When a Zn atom (bonded to 5 O; to 4 O without the defect; 2.64 Å from the defect) at interstitial H (charge -1; as a hydroxyl; nearest metals Zn at 2.4 Å, Ga at 2.4 Å, Zn at 2.4 Å, Zn at 2.6 Å and Ga at 3.2 Å) in gallium zinc oxide (amorphous, 1 Ga per 1 Zn) is calculated with LAK on r2SCAN geometries (remark: such values missed their lab check; a learned potential made the glass; metals trap two of the electrons; includes a lasting rearrangement of the glass; the sign means little, as η is near 1), the nuclear quadrupole coupling constant C_Q of ⁶⁷Zn is 15.7 MHz.
We ran DFT (r2SCAN) on Ni diffusion via vacancies in Ru2Al3 [I4/mmm, tetragonal] (substitutional on the Al site, paired with an Al vacancy, chemical potentials limited by the elemental phases or spontaneous vacancy formation, competing compounds neglected) (remark: this method missed its lab check; an upper bound; diffusion in real samples may be far faster) and found that its Ru-rich activation energy for diffusion via equilibrium vacancies is 2.89 eV and its Al-rich activation energy for diffusion via equilibrium vacancies is 4.17 eV.
When the Sn-Ta pair (Sn_Hf–Ta_Hf) in monoclinic HfO2 [P21/c, monoclinic] (charge 0, spin 1/2, about C1 symmetry, nucleus: Hf with 7 O at 2.05 to 2.24 Å, 3.96 Å from the atom with the most spin) is calculated with DD-PBE0 on HSE06 geometries (remark: hardly checked against measurements for such a metal; this charge is never the stable one; the isotropic part lacks core polarization), the isotropic hyperfine coupling constant of ¹⁷⁷Hf is 7.24 MHz and the ¹⁷⁷Hf anisotropic hyperfine parameter b (A∥ = a + 2b) is 0.73 MHz.
We ran RPBE//rev-vdW-DF2 on the reaction Ni(CH2CHCH2)(Cp)* → Ni(CH2CHCH)(Cp)* + H* on Al-terminated NiAl(100) (remark: the barrier may be too low, as DFT didn't follow the whole path) and found that its E_a from the adsorbed reactant is 0.68 eV and its apparent activation barrier, referenced to the gas-phase reactant is -1.23 eV.
When the Fe-Li pair (Fe_Ga–Li_i) in alpha-GaN (lowest formation energy configuration for each q) is calculated with DD-r2SCAN (remark: not checked against measurements), the relaxation volume of the defect with charge +1, electron chemical potential at the VBM is 5.9 Å³, the charge-state +1 relaxation volume, Fermi level pinned to the conduction band edge is 12.0 Å³, the strain derivative of the defect formation energy, dE_f/dε, for biaxial tension in the (001) plane, q = +1, E_F at the VBM is -158 meV/%, the minimum ∂E_form/∂ε over orientations, uniaxial tension along [100] with lateral relaxation, charge state +1, Fermi level at E_v is -54 meV/% and the max ∂E_form/∂ε for [100] uniaxial stress, tension positive, maximum taken over orientations, charge state q = +1, ε_F = VBM is -51 meV/%.
When a gallium dangling bond back-bonded to three arsenic atoms near the interface of Al2O3 with the (110) surface of In0.5Ga0.5As (1.2 Å into the In0.5Ga0.5As from interface 1, the upper (110) face of In0.5Ga0.5As against Al2O3, total charge 0, reaction: Ga-H + H2O → Ga-OH + H2) is calculated with HSE06 + transition-state theory with a kT/h prefactor (remark: one path at one site in one model; the products have a lower arrangement; not checked against measurements), the decadic logarithm of the ZPVE-corrected rate constant of the reverse reaction in s⁻¹ at 125 °C is 2.2 and the decadic logarithm of the ZPVE-corrected rate constant of the reverse reaction in s⁻¹ at 400 °C is 6.8.
When the reaction O-H* + ZnEt2 → O-ZnEt* + C2H6 (first ligand exchange) on hydroxylated monoclinic ZrO2(-111), with 4.5 bridging OH per nm² (1.33 nm² cell) is calculated with HSE06-D3(BJ)//r2SCAN+rVV10 (remark: not checked against measurements), the energy of the separated products relative to the separated reactants is -1.34 eV, the E(separated products) − E(separated reactants) at the best site found is -1.82 eV, the energy of the adsorbed products relative to the separated reactants, prior to desorption is -1.64 eV and the energy change on desorption of the product molecule (adsorbed → gas) is 0.30 eV.
When isolated Sc atom on free-standing monolayer h-BN with a tetravacancy (one N and its 3 neighbours removed) whose 6 rim sites are occupied by O is calculated with RPBE on r2SCAN+rVV10 geometries (remark: not checked against measurements; leaving the opening costs more), the energy barrier for passing through the monolayer from the landing site is 0.37 eV.
We ran PBEsol on r2SCAN geometries on the recoil ejection of H from the surface of Si0.5Ge0.5(100)-(2×1), with one H on each dimer atom, then modified (added HF: 3.3 per nm²) (kick along the outward normal to the H atom, which has 1 H-Ge bond to the surface and lies 1.79 Å below the highest atom, 1.22 nm² cell at 0 K) (remark: not checked against measurements) and found that its ΔE for removal of neutral H to infinity (all atoms frozen) is 3.19 eV.
We ran DFT (LDA) on vacancy-compensated Er-doped Pca2₁ HfO2, Er on 6.25% of cation sites and vacancies on 1.56% of O sites ((001) layer under equibiaxial strain of -2%, one Hf30Er2O63 special quasi-random cell, domain-wall-free polarization reversal through the tetragonal phase) (remark: the same calculation in r2SCAN+rVV10 missed its lab check; real films switch at far lower fields) and found that its intrinsic E_c from the steepest slope of the path (forward) is 13.6 MV/cm and its intrinsic E_c from the steepest slope of the path (backward) is 10.8 MV/cm.
We ran hybrid DFT (HSE06) on an H interstitial near the Al2SiO5/GaN(0001) interface (a-Al2SiO5 on Ga-face GaN(0001), interface 1, 5.0 Å into the a-Al2SiO5, 1 O neighbours for q = +1, 1 Si for q = -1) (remark: one site in one model; one charge is only metastable; this method missed its lab check; includes rebonding) and found that its 1D configuration coordinate offset ΔQ, charge states +1/-1 is 17.1 amu^½ Å.
We ran r2SCAN+rVV10 on the reaction MgCp2 → Mg(C5H5)* + C5H5* (dissociative adsorption) on bare Ge(100)-p(2×2), buckled-dimer reconstruction (lateral cell area of 1.28 nm²) (remark: this method missed its lab check on barriers) and found that its forward barrier from an intermediate state is 0.61 eV, its transition-state energy relative to the separated reactants is -0.75 eV, its reverse barrier from an intermediate is 0.43 eV and its overall kinetic barrier (largest cumulative energy climb between any state and a later one) is 0.61 eV.
When a surface Mo atom (bonded to 10 Mo, and to N and Si of the adsorbate; 0.2 Å above the adsorbate-free surface's top heavy atom; one of 2 alike) beside intact adsorbed SiH2(NHtBu)2 on adsorbate-free Mo(110) (adsorbate coverage of 0.65 per nm²) is calculated with r2SCAN+rVV10 (remark: at best metastable, as a reacted form is lower), the smallest bond length d(Mo–Mo) is 2.67 Å, the max. Mo-Mo bond distance is 3.26 Å, the substrate–adsorbate bond distance d(Mo–N) is 2.51 Å and the substrate–adsorbate bond distance d(Mo–Si) is 2.88 Å.
We ran DFT (r2SCAN) on an O atom (bonded to 3 In and 1 Zn; 2.79 Å from the defect) at interstitial H (charge +1; as a hydroxyl; nearest metals Zn at 2.3 Å, Zn at 2.4 Å, Zn at 2.6 Å, In at 2.8 Å and Zn at 3.0 Å) in amorphous 5:1:3 indium-gallium-zinc oxide (remark: such values missed their lab check; a learned potential made the glass) and found that its ¹⁷O C_Q is 1.80 MHz and its quadrupolar asymmetry parameter η_Q is 0.52.
We ran RPBE on r2SCAN geometries on Hf diffusion via vacancies in MoN [Pnma, orthorhombic] (Mo-site substitution plus Mo vacancy, b < c < a cell convention) (remark: the same calculation in r2SCAN missed its lab check; the perfect host can distort, which makes this less sure; a structure wasn't relaxed in its final electronic state) and found that its activation energy of diffusion at a fixed vacancy concentration is 2.46 eV.
We ran HISS + transition-state theory with a kT/h prefactor on vacant O site near the boundary between non-crystalline Al2O3 and non-crystalline SiO2 (0.5 Å into the amorphous Al2O3 from interface 2, total charge +1, reaction: H in the O vacancy → the vacancy + H on a nearby anion) (remark: one path at one site in one model; not checked against measurements) and found that its log10 of the ZPE-corrected forward rate constant in s⁻¹ at 125 °C is -19.1, its log10 of the ZPE-corrected forward rate constant in s⁻¹ at 400 °C is -5.8, its decadic logarithm of the ZPVE-corrected rate constant of the reverse reaction in s⁻¹ at 125 °C is -3.4 and its decadic logarithm of the ZPVE-corrected rate constant of the reverse reaction in s⁻¹ at 400 °C is 3.5.
When the P-vacancy pair (P_Si–v_Zr) in zircon (ZrSiO4) (charge 0, spin 1/2, about C1 symmetry, nucleus: O with 1 Si at 1.61 Å and 2 Zr at 2.15 to 2.28 Å, 2.75 Å from the atom with the most spin) is calculated with DD-PBE0 on HSE06 geometries (remark: this charge is never the stable one), the isotropic part of the ¹⁷O hyperfine tensor is -1.34 MHz, the electron–nuclear dipolar coupling constant T for ¹⁷O (A∥ = A_iso + 2T) is -4.00 MHz, the eQV_zz/h at the ¹⁷O nucleus is -2.78 MHz and the atomic spin population (Voronoi partitioning) is 0.020 electrons.
When a free-standing (001) film of 6 cation layers cut from antipolar orthorhombic (Pbca) Hf0.5Zr0.5O2 (indexed on a 10.0 × 5.2 × 5.1 Å cell, Hf and Zr in alternate planes, with 2 × (O replaced by NH) on each face per 53 Å² cell) is calculated with r2SCAN+rVV10 (remark: not checked against measurements), the surface energy γ (mean of both faces, relative to the crystal and free NH3 and H2O at 0 K) is 2.82 J/m2, the excess energy over the bulk monoclinic (P21/c) polymorph and free NH3 and H2O molecules at 0 K is 791.3 meV per cation and the energy of the parent bulk crystal relative to the bulk monoclinic (P21/c) phase is 22.0 meV per cation.
We ran r2SCAN+rVV10 on the reaction O-BiCl2* + Sb(SiMe3)3 → O-BiCl(Sb(SiMe3)2)* + SiMe3Cl (ligand swap with a co-reactant; following O-H* + BiCl3 → O-BiCl2* + HCl; the grafted Bi is bonded to one O of the surface) on hydroxylated α-cristobalite SiO2(101) with 4.9 single silanols per nm² (lateral cell area of 1.63 nm²) (remark: not checked against measurements) and found that its adsorption energy of the reactant before it reacts (negative values mean binding) is -1.14 eV, its overall reaction energy, from separated reactants to separated products is -0.97 eV, its ΔE_rxn from the separated reactants to the adsorbed products, prior to desorption is -1.19 eV and its energy needed to release the adsorbed product into the gas phase is 0.22 eV.
We ran a collision-limit estimate on CCSD(T)//PBE0-D3(BJ) on the gas-phase reaction SnH3Ph → SnH3 + Ph (remark: not checked against measurements) and found that its upper bound on log10(k∞/s⁻¹) at 200 °C is -17.8, its upper bound on log10(k∞/s⁻¹) at 300 °C is -11.5 and its upper bound on log10(k∞/s⁻¹) at 400 °C is -7.1.
We ran r2SCAN molecular dynamics on the recoil ejection of MoO from the surface of monolayer of MoS2, then modified (S replaced by 2 O: 8.6 per nm²) (outward-normal kick to the whole MoO group incl. shared ligands, 3 Mo-S, 3 Mo-O and 1 O-Mo bonds to the surface, Mo 3.35 Å below the highest atom, 1.40 nm² cell, 0 K, one trajectory, 11.96 eV recoil, departing fragment = kicked atoms plus ligands that stayed on them, minus any that broke away) and found that its m_sph of the departing fragment at t = 13.24 fs is 0.00 μ_B, its m_sph of the departing fragment at t = 24.29 fs is 0.00 μ_B, its m_sph of the departing fragment at t = 39.13 fs is 1.41 μ_B, its m_sph of the departing fragment at t = 55.26 fs is 1.56 μ_B, its m_sph of the departing fragment at t = 71.91 fs is 1.60 μ_B and its m_sph of the departing fragment at t = 95.89 fs is 1.61 μ_B.
We ran LAK on r2SCAN geometries on an O atom (bonded to 4 In; 3.02 Å from the defect) at an O vacancy (charge +2; the missing O was bonded to 2 In and 1 Zn; nearest metals Zn at 2.3 Å, In at 2.5 Å, In at 2.9 Å, Zn at 3.2 Å and In at 3.2 Å) in indium zinc oxide (amorphous, 5 In per 1 Zn) (remark: such values missed their lab check; a learned potential made the glass; the sign means little, as η is near 1) and found that its ¹⁷O C_Q is -1.82 MHz.
We ran hybrid DFT (HSE06) on C on O's site with added H near the interface of amorphous HfO2 on amorphous InGaZnO4 (0.9 Å into the amorphous InGaZnO4 from interface 1) (remark: one site in one model) and found that its total spin magnetization in charge state +3 is 0.00 μ_B.
When Zr(NMe2)4 adsorbed on bare TiN(111), ending in Ti (non-dissociative adsorption, θ = 0.68 nm⁻²) is calculated with rev-vdW-DF2 (remark: at best metastable, as a reacted form is lower in r2SCAN+rVV10), the shortest bond from adsorbate N to surface Ti is 2.21 Å.